First-principles data

With TASK, we obtain for Cu-on-Ga substitutional defect near the amorphous Al2O3/amorphous InGa3Zn2O8 heterointerface (0.4 Å from interface 1 in a-InGa3Zn2O8, coordinated by 4 O) (remark: one site in one model; one charge is only metastable; includes a wider rearrangement of the stack) a thermodynamic transition level ε(+1/0) relative to the valence band maximum of amorphous InGa3Zn2O8 of -1.34 eV.

Calculations on interstitial F near the interface of amorphous HfO2 on amorphous InGa3Zn2O8 (5.4 Å into the amorphous InGa3Zn2O8 from interface 1, bonded to 1 Ga at charge +1, bonded to 2 Zn at charge -1) with HISS (remark: one site in one model; a metastable level in HSE06; the same calculation in HSE06 missed its lab check) yield a thermodynamic transition level ε(0/-1) relative to the valence band maximum of amorphous InGa3Zn2O8 of 1.44 eV.